DFT results

Q: What does rev-vdW-DF2 give for the band of the wag of SiH2 bonded to Cl and Ge (one mode per cell) at the reacting site after the step SiH2Cl2(g) → SiH2Cl* + Cl* (at the two atoms of one dimer (bare Si and bare Ge)) on Si(001)-(2×1) slab with the remaining surface sites passivated by hydrogen (cell area 2.4 nm²) (remark: the product may have lower forms)?
A: The ω_harm is 773 1/cm.

Q: What does r2SCAN+rVV10 give for the band of the O-H stretch of hydrogen-bonded OH bonded to two Hf (the 2nd highest in wavenumber of 3 such; one mode per cell) at the reacting site after the step (O)2HfCl2* + H2O → (O)2HfCl(OH)* + HCl (earlier: HfCl4 binds at O-H and loses Cl as HCl, then the grafted group loses Cl as HCl to another O-H) on hydroxylated m-HfO2(-111) (2.3 terminal OH and 2.3 μ-OH per nm²) (cell area 1.3 nm²) (remark: such values missed their lab check in r2SCAN+rVV10; the product may have lower forms)?
A: The ω_harm is 3152 1/cm and the harmonic wavenumber after deuteration (H → D) is 2299 1/cm.

Q: What does GGA-PBEsol give for the band of the symmetric C-H stretch of CH3 bonded to Si (2 modes per cell) at the reacting site after the step N-H* + SiMe3(NMe2) → N-SiMe2(NMe2)* + CH4 on β-Si3N4(0001) with 6.0 NH2/nm² and 6.0 NH/nm² (cell area 1.5 nm²) (remark: such values missed their lab check in r2SCAN+rVV10; the product may have lower forms)?
A: The ω_harm (intensity-weighted mean) is 2939 1/cm.

Q: What does ωB97X-D3(BJ) give for gaseous MoHF⁻ (sextet, anion of: fluorohydridomolybdenum)?
A: The ω_harm (mode 1 of 4, numbered by increasing wavenumber) is 239 1/cm, the ω_harm (mode 2 of 4, numbered by increasing wavenumber) is 239 1/cm, the ω_harm (mode 3 of 4, numbered by increasing wavenumber) is 438 1/cm and the ω_harm (mode 4 of 4, numbered by increasing wavenumber) is 1439 1/cm.

Task: estimate the GGA-PBEsol result for the band of the Ge-H stretch of GeH bonded to three Ge (one mode per cell) at the reacting site before the step I* + H* → HI(g) (at facing atoms of two dimer rows (Ge-I and Ge-H)) on otherwise clean Ge(001)-2×1 (2.6 nm² cell).
Answer: ω_harm 2011 1/cm

Task: estimate the ωB97X-D3(BJ) result for gaseous BH2⁺ (singlet, cation of: boron dihydride).
Answer: ω_harm (mode 1 of 4, numbered by increasing wavenumber) 996 1/cm, ω_harm (mode 2 of 4, numbered by increasing wavenumber) 996 1/cm, ω_harm (mode 3 of 4, numbered by increasing wavenumber) 2677 1/cm and ω_harm (mode 4 of 4, numbered by increasing wavenumber) 2963 1/cm

Task: estimate the rev-vdW-DF2 result for the band of the O-H stretch of OH bonded to three La (8 modes per cell) on hydroxylated hexagonal La2O3(0001), with 10.0 OH per nm² (1.2 nm² cell) (remark: such values missed their lab check in r2SCAN+rVV10; one of several forms of this termination).
Answer: ω_harm (intensity-weighted mean) 3656 1/cm

Q: What does RPBE at r2SCAN's lattice give for C on the O site in sapphire (Al2O3) (charge +3, C1 symmetry, local vibrational mode: the highest of 2) (remark: its lab check passed, but had no case like this)?
A: The harmonic vibrational wavenumber is 1009 1/cm.

Task: estimate the ωB97X-D3(BJ) result for gaseous LaOCl⁻ (doublet, anion of: chlorooxolanthanum).
Answer: ω_harm (mode 1 of 3, numbered by increasing wavenumber) 126 1/cm, ω_harm (mode 2 of 3, numbered by increasing wavenumber) 267 1/cm and ω_harm (mode 3 of 3, numbered by increasing wavenumber) 758 1/cm

Q: What does rev-vdW-DF2 give for the band of the O-H stretch of weakly hydrogen-bonded OH bonded to Si (2 modes per cell) at the reacting site before the step O-H* + HfCl4 → O-HfCl3* + HCl on α-cristobalite SiO2(101) with 4.9 single silanols per nm² (1.6 nm² cell) (remark: such values missed their lab check in r2SCAN+rVV10)?
A: The ω_harm (intensity-weighted mean) is 3539 1/cm.

Q: What does r²SCAN give for N on the O site in ZnO (charge -1, C3v symmetry, local vibrational mode: the 3rd highest of 3, mostly of atoms other than the defect's N, in a phonon gap) (remark: its lab check passed, but had no case like this)?
A: The harmonic vibrational wavenumber is 279 1/cm.

Q: What does r²SCAN give for a N-on-Ga antisite defect in GaN (charge 0, C3v symmetry, local vibrational mode: the 4th highest of 4 found about its light atoms, 2-fold degenerate, in a phonon gap) (remark: its lab check passed, but had no case like this; the structure may be metastable in r2SCAN; further local modes may be missing; may depend on the cell's size and k-points)?
A: The harmonic vibrational wavenumber is 368 1/cm and the harmonic vibrational frequency with the defect's ¹⁴N replaced by ¹⁵N is 365 1/cm.

Q: What does ωB97X-D3(BJ) give for gaseous IrH2Cl⁺ (doublet, cation of: chlorodihydridoiridium)?
A: The ω_harm (mode 1 of 6, numbered by increasing wavenumber) is 498 1/cm, the ω_harm (mode 2 of 6, numbered by increasing wavenumber) is 592 1/cm, the ω_harm (mode 3 of 6, numbered by increasing wavenumber) is 635 1/cm, the ω_harm (mode 4 of 6, numbered by increasing wavenumber) is 783 1/cm, the ω_harm (mode 5 of 6, numbered by increasing wavenumber) is 2454 1/cm and the ω_harm (mode 6 of 6, numbered by increasing wavenumber) is 2496 1/cm.

Task: estimate the ωB97X-D3(BJ) result for gaseous LaOF (name: fluorooxolanthanum).
Answer: ω_harm (mode 1 of 3, numbered by increasing wavenumber) 161 1/cm, ω_harm (mode 2 of 3, numbered by increasing wavenumber) 488 1/cm and ω_harm (mode 3 of 3, numbered by increasing wavenumber) 807 1/cm

Q: What does ωB97X-D3(BJ) give for gaseous TaClBr (name: bromochlorotantalum) (remark: a ground state's spin is unsure)?
A: The ω_harm (mode 1 of 4, numbered by increasing wavenumber) is 20 1/cm, the ω_harm (mode 2 of 4, numbered by increasing wavenumber) is 21 1/cm, the ω_harm (mode 3 of 4, numbered by increasing wavenumber) is 264 1/cm and the ω_harm (mode 4 of 4, numbered by increasing wavenumber) is 392 1/cm.

Task: estimate the RPBE at r2SCAN's lattice result for the complex formed by Li on the Al site and a H interstitial in AlN (charge 0, Cs but nearly C3v symmetry, local vibrational mode: the only one, mainly a stretch of N-H).
Answer: harmonic vibrational wavenumber 3506 1/cm

Q: What does RPBE at r2SCAN's lattice give for the complex formed by Sc on the Zr site and a H interstitial in m-ZrO2 (charge 0, C1 symmetry, local vibrational mode: the 3rd highest of 3, a bend or wag of H across its bond to O) (remark: may lie within the host's longitudinal optical band)?
A: The harmonic vibrational wavenumber is 806 1/cm.

Q: What does HSE06 at r2SCAN's lattice give for the complex formed by a H interstitial and a H interstitial in diamond (C) (charge 0, C3v symmetry, local vibrational mode: the highest of 3, shared by the defect's H and H)?
A: The harmonic vibrational wavenumber is 3884 1/cm.

Q: What does ωB97X-D3(BJ) give for gaseous TeHF (name: fluorohydridotellurium)?
A: The ω_harm (mode 1 of 3, numbered by increasing wavenumber) is 628 1/cm, the ω_harm (mode 2 of 3, numbered by increasing wavenumber) is 719 1/cm and the ω_harm (mode 3 of 3, numbered by increasing wavenumber) is 2191 1/cm.

Q: What does ωB97X-D3(BJ) give for gaseous GeClBr (name: bromochlorogermylene)?
A: The ω_harm (mode 1 of 3, numbered by increasing wavenumber) is 137 1/cm, the ω_harm (mode 2 of 3, numbered by increasing wavenumber) is 304 1/cm and the ω_harm (mode 3 of 3, numbered by increasing wavenumber) is 412 1/cm.

Task: estimate the PBEsol at r2SCAN's lattice result for a N interstitial in bixbyite In2O3 (charge 0, C1 symmetry, local vibrational mode: the 2nd highest of 3, an asymmetric In-N-In stretch) (remark: its lab check passed, but had no case like this; may lie within the host's longitudinal optical band).
Answer: harmonic vibrational wavenumber 625 1/cm

Task: estimate the r2SCAN+rVV10 result for a gain peak (mostly the As-H stretch of AsH bonded to three Al) in the infrared difference spectrum (after less before, reacting groups only, field normal to the surface, 20 cm-1 line width) of the step AsH2C(CH3)3(g) → AsHC(CH3)3* + H* (at two bonded surface atoms (bare Al and bare As)) on clean AlAs(110) (cell area 1.4 nm²) (remark: the product may have lower forms).
Answer: ω_harm 2185 1/cm

Task: estimate the ωB97X-D3(BJ) result for gaseous SnFI⁺ (doublet, cation of: fluoroiodotin).
Answer: ω_harm (mode 1 of 3, numbered by increasing wavenumber) 73 1/cm, ω_harm (mode 2 of 3, numbered by increasing wavenumber) 152 1/cm and ω_harm (mode 3 of 3, numbered by increasing wavenumber) 637 1/cm

Q: What does PBEsol at r2SCAN's lattice give for the complex formed by a C-on-Si antisite defect and a native C interstitial in 4H-SiC (space group P6_3mc, no. 186) (4H polytype, charge +2, Cs symmetry, local vibrational mode: the 3rd highest of 5)?
A: The harmonic vibrational wavenumber is 1169 1/cm.